Simulation summary

PdAuSn (I4mm), (110) surface, 10.0 Å film by HSE06 => vacuum work function 4.63 eV
cinnabar-type HgSe by DD-r²SCANH+SOC => calculated largest energy gap near the Fermi level 1.595 eV, calculated HOMO-LUMO energy gap ΔEHL 1.595 eV; vs measured: HgSe (F-43m): band gap = 0.0 eV (zero-gap material)
Sc3ZrGa12 (No. 123), substitutional niobium impurity at the scandium site (site 2 of 2), 1 of 6 replaced by BEEF-vdW => density of states N(E) averaged over approximately EF ± 0.4 eV 0.392 states/eV per atom
SrRuO3 (No. 140), substitutional palladium impurity at the ruthenium site, 1 of 8 replaced by HSEsol => total spin moment ms of the cell 16.01 Bohr magnetons, largest atomic spin magnetic moment 1.464 Bohr magnetons
purple plague (AuAl2), substitutional magnesium impurity at the aluminum site, 12.5% Mg doping by HISS (remark: doubtful) => density of states N(E) averaged over approximately EF ± 0.4 eV 0.324 states/eV per atom
MgHf2Ir3 (No. 123), (1 0 1) facet, 6.0 Å thick layer by MS0 => vacuum work function 3.83 eV
Mg4ZnIn5 (No. 123), (1 0 1) facet, 12.6 Å thick layer by HSE06 (remark: doubtful: it includes the strain energy of another functional's geometry) => surface energy σ 0.62 J/m^2
ilmenite-type SnTiO3 (R-3), sheet, 1 layer by HISS => VBM depth below vacuum 6.47 eV